Simulation summary

MACE-MPA-0+D3(BJ) (machine-learned potential) run on HgPtCl6 (C2/m), -3% uniaxial strain along [001] finished: min. optical phonon freq. at Γ (imag. as negative) = 29.29 1/cm